[ωB97M-V//ωB97X-D3(BJ)] gaseous MoF3, name: molybdenum trifluoride (remark: not checked against measurements; a ground state's spin is unsure): adiabatic electron affinity = 1.19 eV, anion vertical detachment energy = 2.21 eV
[HSE06] HfZrO₄ in Pc, N in an interstitial position (Nᵢ), ferroelectric orthorhombic phase with alternating (001) planes of Hf and Zr, q = -2, S = 1/2, near-C1 symmetry (remark: this charge is never the stable one): net spin on all the Hf atoms = 0.05 electrons, net spin on all the N atoms = 0.65 electrons, net spin on all the O atoms = 0.30 electrons, net spin on all the Zr atoms = 0.00 electrons
[PBEsol ΔSCF on r2SCAN geometries] sinoite (Si₂N₂O), N–H complex (N_O–Hᵢ), charge 0, atom: N with 1 H at 1.02 Å and 2 Si at 1.71 Å, part of the defect (remark: such values missed their lab check): core-level N 1s binding-energy shift (relative to the perfect crystal) = 0.01 eV
[r2SCAN-D4//ωB97X-D3(BJ)] removal of one hydrogen atom from an isolated NH₃ molecule to leave NH₂ (remark: not checked against measurements): bond dissociation energy at 0 K = 4.36 eV
[transition-state theory on optB88-vdW//r2SCAN+rVV10 (no better than guessing on published processes)] bare WC(0001), ending in W versus methylated amorphous SiO2 (a model of SiOCH), with 2.8 Si-CH3 and 1.4 OH per nm², initial uptake of bis(ethylcyclopentadienyl)ruthenium after the inhibitor aniline (100 Pa; a layer with a one-molecule gap in each cell wherever it stays), precursor at 10 Pa (remark: r2SCAN+rVV10 missed its lab check on sticking probabilities; first steps on ideal surfaces, not a film's selectivity; one patch of a glass that a learned potential made; the slab may have a lower form; this approach missed its lab check on selectivity; uptake on SiOCH is rough; uptake on WC(0001) may be too high): log10 of the uptake rate on WC(0001) over that on SiOCH (250 °C) = 14.7, log10 of the uptake rate on WC(0001) over that on SiOCH (350 °C) = 12.4
[LDA on r2SCAN+rVV10 geometries] wurtzite-phase Al₀.₆₇Sc₀.₃₃N(0001) layer between two molybdenum (110) contacts held at the same potential, 8 cation planes thick, ordered alloy with zigzag chains of the rarer cation, bcc Mo strained to fit the film, abrupt single-domain model, with 1 N added for each outermost cation at its top interface, at the top electrode (remark: the same calculation in r2SCAN+rVV10 missed its lab check; an electrode reconstructed; includes any change in the interface's bonding): change in the electron barrier on polarization switching (pointing away from the electrode minus toward it) = 0.04 eV
[DD-r2SCAN] baddeleyite-type HfO₂, B-for-Hf substitution (B_Hf), total magnetic moment 2 μB for q = +1 and 1 μB for q = 0 (remark: it has rearranged away from the named sites; the same atoms are lower as another defect; from an extrapolated curve; such values missed their lab check): relaxation energy (charge +1, from the geometry of charge 0) = 1.22 eV, Huang Rhys factor (charge +1, from the geometry of charge 0) = 39
[r2SCAN+rVV10] Al₂SiO₅ (amorphous), one H2O molecule, static, min.-energy site, 1 cell, d(center–nearest atom) = 2.09 Å in pristine glass, min. contact d(H···O) = 1.47 Å (remark: a learned potential made the glass; bonds of the glass change; for the intact gas, which may also react with the glass): Bader charge of the molecule = -0.07 e, longest bond length in the molecule = 1.011 Å, largest displacement of an atom of the glass = 0.41 Å, strain energy of the glass = 1.06 eV
[PBE0-D3(BJ)//ωB97X-D3(BJ)] gas-phase dissociation Mo(iPrCp)H2 → MoH2 + iPrCp (remark: not checked against measurements): bond dissociation energy at 0 K = 3.37 eV
[PBE0-D3(BJ)//ωB97X-D3(BJ)] gas-phase dissociative electron attachment e⁻ + InMe2(OMe) → InMe(OMe) + CH3⁻ (remark: not checked against measurements): thermochemical threshold energy at 0 K = 2.60 eV
[RPBE] a regular Si-Si bond near the interface of nitrided SiO2 on Si(001), 1.2 Å into the Si from interface 1, total charge 0, reaction: Si-Si + HF → Si-F + H-Si (remark: one path at one site in one model; not checked against measurements): energy of the initial state relative to the neutral site alone and HF in the gas = 0.06 eV, energy of the transition state relative to the neutral site alone and HF in the gas = 1.55 eV, energy of the final state relative to the neutral site alone and HF in the gas = 0.02 eV
[r²SCAN] θ-CuAl₂ (112)[11̄0] STGB containing Ti substituted for Cu, 1.21 at/nm² of solute (remark: may include another fault beside the boundary; a lower structure may exist): shortest Ti-Cu distance = 2.56 Å, shortest Ti-Al distance = 2.62 Å, expansion normal to the boundary, relative to the clean one = 0.07 Å